Within transition-state theory on ωB97M-V//r2SCAN+rVV10, the reaction O-H* + Hf(MeCp)2Me(OMe) → O-Hf(MeCp)2Me* + MeOH (Hf(MeCp)2Me(OMe) = methoxo(methyl)bis(methylcyclopentadienyl)hafnium) at a full inhibitor layer of ethanol (bound by EtOH + OH* → C2H5O* + H2O; 5.9 per nm²), less one molecule per cell, on amorphous HfO2 with 6.7 OH per nm² (1.19 nm² cell, gas at 10 Pa) (remark: not checked against measurements; a spectator ligand has slipped on or left its metal; one patch of a glass that a learned potential made; with estimated vibrations) is found to have a log10 of the rate constant of the reaction from the adsorbed state in s⁻¹ (250 °C) of -17.3.
Within transition-state theory on rev-vdW-DF2//r2SCAN+rVV10, the reaction [C4H9S]* + TiBr4 → Br* + [C4H9S]TiBr3 at a full inhibitor layer of butanethiol (bound by BuSH → C4H9S* + ½ H2; 5.6 per nm²), less one molecule per cell, on bare TiN(100) surface (10 Pa gas pressure, 1.78 nm² cell) (remark: not checked against measurements; from a constrained structure, not a true saddle; the reference layer relaxed to a lower form; with estimated vibrations) is found to have a log10 of the rate constant of the reaction from the adsorbed state in s⁻¹ (400 °C) of -4.6.
Within transition-state theory on rev-vdW-DF2//r2SCAN+rVV10, the reaction Hf(NMe2)4 → C8H23HfN4* + H* (by C-H scission; Hf(NMe2)4 = tetrakis(dimethylamido)hafnium) at a full inhibitor layer of isopropanol (bound by iPrOH → C3H7O* + ½ H2; 3.4 per nm²) on bare copper(111) (10 Pa gas pressure, 1.48 nm² cell) (remark: not checked against measurements; with estimated vibrations) is found to have a log10 of the rate constant of the reaction from the adsorbed state in s⁻¹ (250 °C) of -2.0.
The reaction O-H* + Hf(MeCp)2Me(OMe) → O-Hf(MeCp)2Me* + MeOH (Hf(MeCp)2Me(OMe) = methoxo(methyl)bis(methylcyclopentadienyl)hafnium) on dehydrated surface of amorphous SiO₂ bearing strained, exposed Si centers and 1.4 free OH groups per square nanometer (10 Pa gas pressure, 1.45 nm² cell) was studied in transition-state theory on rev-vdW-DF2//r2SCAN+rVV10 (remark: this method missed its lab check on sticking probabilities; one patch of a glass that a learned potential made; the slab has a lower form; with estimated vibrations), where its log10 of the rate constant of the reaction from the adsorbed state in s⁻¹ (250 °C) equals 1.3.
The reaction [C2H5S]* + HfCp(NMe2)3 → NMe2* + [C2H5S]Hf(C5H5)(NMe2)2 (HfCp(NMe2)3 = (cyclopentadienyl)tris(dimethylamido)hafnium) at a full inhibitor layer of ethanethiol (bound by EtSH → C2H5S* + ½ H2; 6.1 per nm²) on bare tungsten(110) (10 Pa gas pressure, 1.48 nm² cell) was studied in transition-state theory on r2SCAN+rVV10 (remark: not checked against measurements; from a constrained structure, not a true saddle; with estimated vibrations), where its log10 of the rate constant of the reaction from the adsorbed state in s⁻¹ (250 °C) equals -50.8.
Within transition-state theory on rev-vdW-DF2//r2SCAN+rVV10, the reaction [C6H6N]* + Hf(MeCp)2Me2 → Me* + [C6H6N]Hf(MeCp)2Me* (Hf(MeCp)2Me2 = dimethylbis(methylcyclopentadienyl)hafnium) at a full inhibitor layer of aniline (bound by aniline → C6H6N* + ½ H2; 1.9 per nm²) on bare ruthenium(0001) (10 Pa gas pressure, 1.57 nm² cell) (remark: not checked against measurements; an unconfirmed saddle; with estimated vibrations) is found to have a log10 of the rate constant of the reaction from the adsorbed state in s⁻¹ (250 °C) of 10.1.
Within transition-state theory on rev-vdW-DF2//r2SCAN+rVV10, the reaction Si-H* + Si3H8 → Si-SiH(SiH3)2* + H2 on (2×1)-reconstructed Si₀.₅Ge₀.₅(100) with each dimer atom capped by one H (10 Pa gas pressure, 1.22 nm² cell) (remark: this method missed its lab check on sticking probabilities; one random arrangement of the alloy; with estimated vibrations) is found to have a log10 of the rate constant of the reaction from the adsorbed state in s⁻¹ (250 °C) of -5.1.